First-principles data

At the LAK on r²SCAN geometries level, an In atom (neighbours O at 2.07, 2.08, 2.15, 2.17 and 2.18 Å; nearest metal In at 3.19 Å; 4.97 Å from the defect) at an O vacancy (charge +1; the missing O was bonded to 2 In, 1 Ga and 1 Zn; nearest metals In at 2.1 Å, In at 2.2 Å, Ga at 2.4 Å, Zn at 2.5 Å and In at 3.2 Å) in amorphous InGaZnO₄ (remark: a learned potential made the glass; this form is never the stable one in HSE06) shows a s-orbital spin population in the atom's PAW sphere of 0.001 electrons, a p component of the local spin magnetization in the PAW sphere of 0.000 electrons and a spin-up minus spin-down d occupation in the atom's PAW sphere of 0.000 electrons.